| Crystal | System | Functional | Remark | Transition level above valence band of GaN (+1/0) [eV] | Transition level above valence band of GaN (0/-1) [eV] |
|---|---|---|---|---|---|
| (V_N + 2F) defect near the interface of Si3N4 on the polar surfaces of GaN | 1.4 Å into the amorphous Si3N4 from interface 2, the N face, (000-1), of GaN against Si3N4 | HSE06 | one site in one model; a metastable level; this method missed its lab check | 3.13 | 1.41 |